Calculated properties

With DFT-PBEsol, we obtain for a (001) film of Mn4Al3 (~10 Å thick ({100} of the parent cubic lattice), outermost Al replaced by In) a workfunction of 4.43 eV.

With DFT-PBEsol, we obtain for Ba2As5P [Cm, #8] an atomic volume of 26.5 Å³/atom.